DFT results

r2SCAN run on Mg2SeS (P-4m2, no. 115) finished: energy above the ground-state hull = 26 meV per atom, cohesive energy per atom = 3.77 eV/atom, ρ_calc = 2.71 g/cc
HSE06+SOC run on In2SeS (R3m) finished: intrinsic a-axis conductivity per unit relaxation time (σa/τ) at T = 300 K = 0.00018 ×10¹⁸ per Ω m s, intrinsic a-axis conductivity per unit relaxation time (σa/τ) at T = 600 K = 0.060 ×10¹⁸ per Ω m s, intrinsic a-axis conductivity per unit relaxation time (σa/τ) at T = 900 K = 0.58 ×10¹⁸ per Ω m s, undoped conductivity σ along lattice vector c divided by scattering time τ at 300 K = 0.00043 ×10¹⁸ per Ω m s, undoped conductivity σ along lattice vector c divided by scattering time τ at 600 K = 0.13 ×10¹⁸ per Ω m s, undoped conductivity σ along lattice vector c divided by scattering time τ at 900 K = 1.2 ×10¹⁸ per Ω m s
r2SCAN+SOC run on Ba3Zn3(TeO6)(PO4)2 (P321, no. 150), electrons finished: thermopower at 600 K for a doping level of 1e+18 cm⁻³ = -501 uV/K, thermopower at 600 K for a doping level of 1e+19 cm⁻³ = -306 uV/K, thermopower at 600 K for a doping level of 1e+20 cm⁻³ = -130 uV/K
r2SCAN+SOC run on Bi2SiO5 (C2/c), electrons finished: (S²σ/τ)_max at T = 300 K = 6.6 ×10¹⁰ W/(m K² s), (S²σ/τ)_max at T = 600 K = 9.0 ×10¹⁰ W/(m K² s), (S²σ/τ)_max at T = 900 K = 10 ×10¹⁰ W/(m K² s)
r2SCAN+SOC run on potassium zirconate (K2ZrO3) (Pnma, no. 62), electrons finished: thermopower at 900 K for a doping level of 1e+18 cm⁻³ = -561 uV/K, thermopower at 900 K for a doping level of 1e+19 cm⁻³ = -364 uV/K, thermopower at 900 K for a doping level of 1e+20 cm⁻³ = -180 uV/K, thermopower at 900 K for a doping level of 1e+21 cm⁻³ = -66 uV/K
r2SCAN run on stillwellite-type LaSiBO5 (P31, no. 144), at 600 K finished: κL = 2.4 W/m-K, κL (isotopically pure) = 2.4 W/m-K, polycrystalline lattice thermal conductivity (100 nm grain size) = 2.1 W/m-K, phonon thermal diffusivity = 0.78 mm²/s, heat capacity at constant volume (Cv) = 3.06 MJ/(m³ K), heat-capacity-weighted anharmonic phonon linewidth as a percentage of frequency = 3.3
r2SCAN run on MgHgSi2P4 (I-4, no. 82) finished: maximum longitudinal piezoelectric stress coefficient = 0.17 C/m², maximum longitudinal piezoelectric strain coefficient = 1.7 pC/N, largest shear piezoelectric strain coefficient = 3.7 pC/N, magnitude of the hydrostatic piezoelectric strain constant = 0.0 pC/N, piezoelectric voltage constant g33 maximized over crystal orientation = 14.7 mV m/N, maximum k_t² = 0.2 %
r2SCAN+rVV10 run on MgCdTeSe (R3m, no. 160) finished: average volume per atom = 30 Å3/atom